- CaZnAlSbO6 in P42/n: r²SCAN theoretical bandgap energy 3.28 eV
- beryllium palladium selenide Be$_2$PdSe$_3$ in P4$_2$/mmc, (0 0 1) facet: r²SCAN surface energy σ 0.82 J/m2
- HfPr$_3$As$_2$F$_7$ in R3m: HSE06 (remark: 4f levels left out) theoretical bandgap energy 0.53 eV
- Ba4Ir3O10 in Cmce: r²SCAN (remark: the magnetic order is undecided) net spin moment 0.06 μ_B/atom
- lithium calcium nickel oxide LiCa$_3$Ni$_8$O$_{16}$ in P1: r²SCAN bulk modulus B$_0$ 175 GPa
- Bi3Co3O11 in Pn-3: r²SCAN (remark: the magnetic order is undecided) net spin moment 0.12 μ_B/atom
- TaSnO$_3$N in Cm: r²SCAN cell volume per atom 12.0 Å^3/atom
- Nb$_6$HfBaK$_3$Rb$_3$O$_{21}$ in R3: r²SCAN bulk modulus B$_0$ 122 GPa
- Zn$_3$TeS$_2$ in Cc: AMSET without the carriers' screening of phonons (r2SCAN's bands fitted to HSE06's, with spin-orbit coupling) hole mobility at 900 K (AMSET) 5 cm² V⁻¹ s⁻¹, AMSET-calculated p-type power factor maximized over carrier concentration at 900 K 7.3 μW/(cm K²), Seebeck coefficient calculated with AMSET at 900 K and a hole concentration of 10¹⁹ cm⁻³ 466 uV/K, dimensionless figure of merit at 900 K, optimized over hole concentration, for an assumed phonon thermal conductivity 0.48, AMSET-calculated p-type mobility at 900 K along the axis with the second-highest mobility 3 cm² V⁻¹ s⁻¹, polar optical phonon scattering rate of holes in the pure crystal at 900 K 296.7 per ps
- Ga$_2$ZnSiSb$_4$ in I$\bar{4}$2m: r2SCAN+rVV10 cell volume per atom 27.8 Å^3/atom
- KTiO$_{10}$N$_3$ in P2$_1$: r2SCAN+rVV10 (remark: without LO-TO splitting) highest-frequency Γ mode without LO–TO splitting 1609 1/cm
- InAgSr$_2$P$_2$H$_2$ in Pmna: r²SCAN cell volume per atom 19.6 Å^3/atom
- RbNaScMoO4 in R3m, temperature: 300, mass of: Sc, mass: 96.0: Boltzmann equation in PET-OMat, on a structure that the potential relaxed and DFT didn't, with Sc's mass set to 96 average κ$_L$ at 300 K (MLIP, BTE, one element's mass modified) 6.67 W/mK, largest principal value of the MLIP-BTE lattice thermal conductivity tensor at 300 K after mass substitution on one element 8.70 W/mK, lattice thermal conductivity along the least conductive direction at 300 K (BTE, machine-learned potential, atomic mass of one element changed) 2.62 W/mK, lattice thermal conductivity anisotropy ratio κ$_{max}$/κ$_{min}$ at 300 K (BTE, machine-learned potential, one element's mass changed) 3.32, directionally averaged lattice thermal conductivity of the isotopically pure crystal at 300 K from the Boltzmann transport equation using a machine-learned interatomic potential, with a modified mass for one element 6.81 W/mK, mean relative phonon linewidth at 300 K (BTE, machine-learning potential, one element's mass changed) 2.57 %
- PbSbSeSF in C2/m: r2SCAN+rVV10 bulk modulus B$_0$ 30 GPa
- NaCr(SeO3)2 in P3: r2SCAN+U, for one domain at 0 K absolute value of the piezoelectric charge constant d$_{33}$ along the c axis 4.4 pC/N
- Bi$_4$In$_3$Ni$_7$Zr$_6$Y in R3, temperature: 300: Boltzmann equation in PET-MAD, on a structure that the potential relaxed and DFT didn't mean lattice thermal conductivity κ$_L$ at 300 K (BTE, machine learning potential) 5.34 W/mK, κ$_L$ along the highest-κ$_L$ direction (BTE, MLIP, 300 K) 5.52 W/mK, phonon thermal conductivity κ$_{ph}$ in the direction where it is lowest, from the Boltzmann equation with an ML potential at 300 K 5.25 W/mK, κ$_{ph}$ anisotropy ratio (max/min, 300 K, MLFF + BTE) 1.05, mean phonon thermal conductivity κ$_{ph}$ at 300 K for isotopically pure material (Boltzmann transport, machine-learned force field) 5.37 W/mK, average fractional linewidth Γ/ω at T = 300 K from the phonon BTE with an ML potential 0.80 %
- lead aluminum oxide Pb$_2$Al$_2$O$_5$ in Pbcn, start: r²SCAN, carriers: holes: G0W0@r2SCAN minimum directional hole effective mass (G₀W₀) 1.95 m_e, maximum directional hole effective mass (G₀W₀) 7.49 m_e, assured hole density-of-states effective mass (G0W0) 3.82 m_e, p-type Fermi surface complexity factor N$_v$*K* from G0W0 1.6, assured Fermi surface complexity factor for holes from G0W0 1.6
- gallium aluminum arsenide GaAlAs$_2$ in P3m1: HSE06 theoretical bandgap energy 1.61 eV
- (0 1 0) BeMgSiO$_4$ surface in Cmcm: r²SCAN valence band maximum below the vacuum level 8.64 eV
- Y-Re-In compound Y$_3$Re$_7$In$_2$ in R$\bar{3}$m: r²SCAN formation enthalpy -0.05 eV atom⁻¹
- ZnBe13S15 in P3m1: r²SCAN calculated density 2.56 g/cm3, energy relative to competing phases 64 meV atom⁻¹, cohesion energy 4.38 eV atom⁻¹
- aluminum molybdenum oxide AlMoO$_3$ in P6$_3$/mmc: r2SCAN+U formation enthalpy -2.65 eV atom⁻¹
- Ga3GeSbAs2 in Imm2, (010) surface: r2SCAN+rVV10 valence band maximum below the vacuum level 4.59 eV
- Ni$_{10}$Si$_3$O$_{16}$ in R$\bar{3}$m: r²SCAN cell volume per atom 9.3 Å^3/atom
- barium germanide BaGe$_2$ in P$\bar{3}$m1, spin-orbit: if heavy: linear response in r2SCAN electron-phonon coupling constant 0.13
- platinum gallium oxide PtGa$_2$O$_5$ in C2/m: HSE06 theoretical smallest direct band-gap energy E$_g$,dir 3.71 eV, calculated density 7.05 g/cm3, energy relative to competing phases 3 meV atom⁻¹
- manganese iron nickel boride MnFeNi$_2$B$_4$ in Pmm2, (0 0 1) facet: r²SCAN surface energy σ 2.20 J/m2
- Rb2PbCdBr4Cl2 in P21/c: r2SCAN+rVV10 formation enthalpy -1.56 eV atom⁻¹
- palladium platinum gold oxide Pd$_{19}$Pt$_2$Au$_6$O$_{30}$ in Cmmm: r²SCAN calculated density 8.98 g/cm3, energy relative to competing phases 37 meV atom⁻¹, cohesion energy 3.86 eV atom⁻¹, total density of states (TDOS) at E$_F$ 0.13 per eV per atom
- neodymium nickel germanide NdNiGe$_3$ in Cmmm: r²SCAN cell volume per atom 18.7 Å^3/atom
- hafnium zirconium carbide Hf$_3$ZrC$_4$ in Pm$\bar{3}$m: phonons alone in PBEsol, at 300 K, with spin-orbit coupling intrinsic (phonon-limited) resistivity ρ$_e$-ph at T = 300 K with spin-orbit coupling (SOC) 15.98 micro-ohm cm, electron mean free path at 300 K including spin-orbit coupling 23.8 nm
- sodium lithium tin phosphide Na$_4$Li$_8$Sn$_3$P in Pm$\bar{3}$m: r²SCAN transparency bandwidth above the lowest plasmon energy 0.00 eV, spectral width of the hyperbolic region 0.00 eV, chroma C* 32, color coordinate L* 40, redness (a*) 7, color coordinate b* -31